Calculations on AcPd₃Au₂ in P6/mmm with r2SCAN meta-GGA yield an actinium 6d occupation number per atom of 2.0, an occupied Ac 6d band centre relative to E_F of -3.38 eV, an actinium 5f occupation number per atom of 0.5, an occupied Ac 5f band centre relative to E_F of -2.99 eV, a palladium 4d occupation number per atom of 9.4 and an occupied Pd 4d band centre relative to E_F of -2.43 eV.

Calculations on Cs3PbNp3S8 in R-3m with r²SCAN+rVV10 yield a cesium 5p occupation number per atom of 6.0, an occupied Cs 5p band centre relative to E_F of -9.29 eV, a lead 6s occupation number per atom of 1.9, an occupied Pb 6s band centre relative to E_F of -6.90 eV, a lead 6p occupation number per atom of 1.6 and a neptunium 6d occupation number per atom of 2.1.